DFT results

Task: estimate the HSE06 result for the (111) facet of TaAlSr4O8 in #65 (half a plane of O termination above 2 Sr, from the bulk band edges).
Answer: ionization potential (IP) 4.9 eV